{"formula": "TiVGaN (titanium vanadium gallium nitride)", "sg": "P-3m1", "xc": "r2SCAN", "shortest V–N distance [angstrom]": 2.00, "shortest Ti–N distance [angstrom]": 2.07, "shortest V–Ga distance [angstrom]": 2.69}
{"formula": "Sc4Mg intermetallic", "sg": "I4/mmm", "xc": "r2SCAN", "shortest Sc–Mg distance [angstrom]": 3.20, "NN Sc–Sc separation [angstrom]": 3.24}
{"formula": "AgF6HSr", "sg": "P-1", "xc": "r2SCAN", "shortest H–F distance [angstrom]": 1.15, "shortest Ag–F distance [angstrom]": 1.91, "shortest Sr–F distance [angstrom]": 2.49}
{"formula": "CuMoF6 (copper molybdenum fluoride)", "sg": "P-1", "xc": "r²SCAN+U", "shortest Cu–F distance [angstrom]": 1.89, "shortest Mo–F distance [angstrom]": 1.92}
{"formula": "SrCaCuO3 (strontium calcium copper oxide)", "sg": "C2/m", "xc": "r2SCAN", "shortest Cu–O distance [angstrom]": 1.92, "shortest Ca–O distance [angstrom]": 2.37, "shortest Sr–O distance [angstrom]": 2.44}
{"formula": "ScMg2Au2Zn2", "sg": "R-3m", "xc": "r2SCAN", "shortest Au–Zn distance [angstrom]": 2.60, "shortest Mg–Au distance [angstrom]": 2.77, "shortest Sc–Mg distance [angstrom]": 2.89}
{"formula": "Ti5Ga3S (titanium gallium sulfide)", "sg": "P6_3/mcm", "xc": "r2SCAN", "shortest Ti–S distance [angstrom]": 2.39, "shortest Ti–Ga distance [angstrom]": 2.66}
{"formula": "LaMg6Ag2 intermetallic", "sg": "P4/mmm", "xc": "r2SCAN", "NN Ag–Ag separation [angstrom]": 2.73, "shortest Mg–Ag distance [angstrom]": 2.78, "NN Mg–Mg separation [angstrom]": 3.15, "shortest La–Ag distance [angstrom]": 3.43}
{"formula": "Cs3RbTc2O8", "sg": "C2/m", "xc": "r2SCAN", "shortest Tc–O distance [angstrom]": 1.75, "shortest Rb–O distance [angstrom]": 2.78, "shortest Cs–O distance [angstrom]": 2.88}
{"formula": "CeThIr2P2", "sg": "P-3m1", "xc": "r2SCAN", "shortest Ir–P distance [angstrom]": 2.39, "shortest Ce–P distance [angstrom]": 3.02, "shortest Th–Ir distance [angstrom]": 3.05}
{"formula": "Rb3CrF7 (rubidium chromium fluoride)", "sg": "P4/mbm", "xc": "r²SCAN+U", "shortest Cr–F distance [angstrom]": 1.81, "shortest Rb–F distance [angstrom]": 2.78}
{"formula": "C14H6Cl2F4N6", "sg": "P2_1/c", "xc": "r²SCAN+rVV10", "shortest H–N distance [angstrom]": 1.03, "shortest C–H distance [angstrom]": 1.08, "shortest C–N distance [angstrom]": 1.29, "shortest C–F distance [angstrom]": 1.33, "NN C–C separation [angstrom]": 1.38, "shortest C–Cl distance [angstrom]": 1.71}
{"formula": "KGdO2 (potassium gadolinium oxide)", "sg": "R-3m", "xc": "r2SCAN", "shortest Gd–O distance [angstrom]": 2.34, "shortest K–O distance [angstrom]": 2.80}
{"formula": "Rb2KAmCl6 (rubidium potassium americium chloride)", "sg": "R-3m", "xc": "r²SCAN+rVV10", "shortest Am–Cl distance [angstrom]": 2.69, "shortest K–Cl distance [angstrom]": 3.00, "shortest Rb–Cl distance [angstrom]": 3.37}
{"formula": "TaNi6Al intermetallic", "sg": "P4/mmm", "xc": "r2SCAN", "shortest Ni–Al distance [angstrom]": 2.50, "NN Ni–Ni separation [angstrom]": 2.50, "shortest Ta–Ni distance [angstrom]": 2.54}
{"formula": "NiCd intermetallic", "sg": "Fd-3m", "xc": "r2SCAN", "NN Ni–Ni separation [angstrom]": 2.42, "shortest Ni–Cd distance [angstrom]": 2.79}